Calculated properties

[optB88-vdW] MgZn2P2, (11-20) film, around 8 Å in thickness, indices relative to the ordered structure's axes: theoretical Eg (direct) = 1.006 eV
[LDA] cubic Mn4GeS8 (001) surface (space group F-43m, No. 216), film thickness 13.9 Å: DOS within ~0.2 eV of EF = 0.527 states/eV per atom, spin polarization ratio near the Fermi energy = 26.34 %, maximum atom-resolved spin moment = 3.982 μB
[HSE06] orthorhombic In3Te (001) surface (space group Pnma, No. 62), film thickness 9.7 Å (remark: doubtful: it includes the strain energy of another functional's geometry): γ_surf = 0.2 J/m^2
[r2SCAN] CrIr5, (10-10) film, ~12 Å thick ({11-20} of the parent hexagonal lattice), outermost Ir replaced by Ni (remark: doubtful: the cells may be in different spin or electronic states, so their differences needn't come from the stated change): E_vac − EF = 4.4 eV
[PBEsol] CaLaCuGa (space group F-43m), (110) surface, 12.8 Å film: DOS within ~0.2 eV of EF = 0.745 states/eV per atom
[r2SCAN] Fe2Ni3Cu (space group P4/mmm): mean atomic volume = 11 Å³ per atom
[r2SCAN] triclinic LiMoS2 (space group P-1, No. 2), Se(S) (site 3 of 4), 1-in-24 replacement: lattice parameter a = 6.279 angstrom, length of lattice vector b = 6.654 angstrom, c = 6.790 angstrom, mean dopant-site bond length (CN = 6) = 2.595 angstrom, ΔV/V (per-atom volumes) = 0.668 %
[PBEsol] orthorhombic La2Pd3AuSb4 (space group C222, No. 21), Si(Sb) (site 2 of 3), 1-in-12 replacement: DOS within ~0.4 eV of EF = 0.371 states/eV per atom
[PBEsol] rhombohedral Mg2YCu2Ge2 (space group R-3m, No. 166), In(Ge), 1-in-8 replacement: ΔE_sub = 0.9 eV
[HSE06] triclinic NaFeSO4F (space group P-1, No. 2), N(O) (site 4 of 4), 1-in-16 replacement (remark: doubtful: it includes the strain energy of another functional's geometry): ΔE_sub = 4.0 eV
[HSEsol] NbRuRhAl, (110) film, ~8 Å thick, outermost Al replaced by Ti: E_vac − EF = 4.7 eV
[PBEsol] monoclinic ordered In0.5Al0.5Se0.75S0.25 (space group Cm, No. 8): E_f = -0.6 eV/atom